First-principles data

r²SCAN run on amorphous form of InGaZnO4, Zn atom (bonded to 4 O; 2.74 Å from the defect) at interstitial H (charge -1; as H on metal; nearest metals In at 1.8 Å, In at 2.0 Å, Ga at 2.7 Å, Zn at 2.7 Å and Zn at 3.0 Å) (remark: such values missed their lab check; a learned potential made the glass; usually not the lowest form at this charge; includes a lasting rearrangement of the glass) finished: ⁶⁷Zn NMR quadrupolar coupling parameter C_Q = 17.7 MHz, electric-field-gradient (EFG) asymmetry η = 0.60